According to transition-state theory on PBEsol with r²SCAN+rVV10's prefactor, In_1 on Cu(110) (remark: the same calculation in r2SCAN+rVV10 missed its lab check on barriers) has a rate per path of hopping in the second easiest direction (25 °C) of 1.5 s⁻¹, a rate per path of hopping in the second easiest direction (100 °C) of 430 s⁻¹, a rate per path of hopping in the second easiest direction (250 °C) of 280000 s⁻¹ and a rate per path of hopping in the second easiest direction (400 °C) of 1e+07 s⁻¹. According to transition-state theory on r²SCAN+rVV10, a single Co adatom on two layers of pseudomorphic Mo on Ru(0001) (remark: not checked against measurements; functionals disagree on its spin; the added element's arrangement is assumed) has a rate per path of hopping in the second easiest direction (25 °C) of 1.2e+06 s⁻¹, a rate per path of hopping in the second easiest direction (100 °C) of 2.2e+07 s⁻¹, a rate per path of hopping in the second easiest direction (250 °C) of 6e+08 s⁻¹ and a rate per path of hopping in the second easiest direction (400 °C) of 3.8e+09 s⁻¹. According to transition-state theory on rev-vdW-DF2 with r²SCAN+rVV10's prefactor, Hf_1 on clean NiAl(110) (remark: the same calculation in r2SCAN+rVV10 missed its lab check on barriers) has a rate per path of hopping in the second easiest direction (25 °C) of 0.014 s⁻¹, a rate per path of hopping in the second easiest direction (100 °C) of 10 s⁻¹, a rate per path of hopping in the second easiest direction (250 °C) of 19000 s⁻¹ and a rate per path of hopping in the second easiest direction (400 °C) of 1.2e+06 s⁻¹. According to transition-state theory on r²SCAN+rVV10 with PBEsol's prefactor, a single S adatom on Rh(110) (remark: this method missed its lab check on barriers; the slab's magnetism may be an artefact) has a rate per path of hopping in the second easiest direction (25 °C) of 12 s⁻¹, a rate per path of hopping in the second easiest direction (100 °C) of 2000 s⁻¹, a rate per path of hopping in the second easiest direction (250 °C) of 700000 s⁻¹ and a rate per path of hopping in the second easiest direction (400 °C) of 1.8e+07 s⁻¹.